Computed values

Task: estimate the optB88-vdW result for Zn₅Ge (space group C2/m).
Answer: theoretical energy band gap 0.00 eV

Task: estimate the GFN1-xTB (tight binding) result for In₄As₃Sb (space group R3m) (remark: without LO-TO splitting).
Answer: highest Γ-point phonon frequency 228 cm-1

Q: What does GGA-PBEsol give for B2 MnNi?
A: The electronic DOS in a window of about ±0.2 eV centered on the Fermi energy is 0.766 states/eV per atom, the ⟨vF⟩ is 3.535 10⁵ m/s, the DOS spin polarization near EF is -64.40 % and the highest spin magnetic moment among all atomic sites is 3.428 μB.

Q: What does GGA-PBEsol give for Mo₄W₅ (space group I4/mmm) ((100)-plane biaxial strain: -3%)?
A: The cell volume per atom is 15.0 Å^3/atom.

Q: What does r2SCAN0 give for Ga3AlP2Sb2 (space group Amm2) (on the lattice of Ga3AlP2As2)?
A: The theoretical direct band gap is 1.841 eV.

Q: What does GGA-PBEsol give for L21 SnCo₂Mn (under +1.12% shear between [110] and [001])?
A: The theoretical energy band gap is 0.00 eV.

Task: estimate the r²SCAN result for GaInSe₃ (space group Cc).
Answer: theoretical energy band gap 1.31 eV

Q: What does SevenNet-l3i5 (machine-learned potential) give for VWTi2Si4 (space group Pmm2) (remark: without LO-TO splitting)?
A: The highest Γ-point phonon frequency is 397 cm-1.